Simulation summary

When a freestanding Hf0.5Zr0.5O2 membrane with (-111) faces and 6 cation layers, derived from the monoclinic P21/c polymorph (Hf and Zr in alternate planes, bare, doped with 1 La for Hf and 1 interstitial H per 44 Å² cell, dopants in the outermost cation layer) is calculated with one-shot HSE06 on r2SCAN+rVV10 orbitals and geometries (remark: the same calculation in r2SCAN+rVV10 missed its lab check), the segregation energy from the film's middle (negative if favorable) is -2.749 eV per La. When a slab model of the orthorhombic Pca21 HfO2 (001) surface (free-standing, 6 cation layers) (polar axis c, 1×2 cell, with 2 × (OH⁻ added on the positive face and H⁺ added on the negative face), doped with 1 La for Hf and 1 F for O per 52 Å² cell, dopants in the outermost cation layer at the polarization's negative face) is calculated with one-shot HSE06 on r2SCAN+rVV10 orbitals and geometries (remark: the same calculation in r2SCAN+rVV10 missed its lab check), the segregation energy from the film's middle (negative if favorable) is -1.963 eV per La.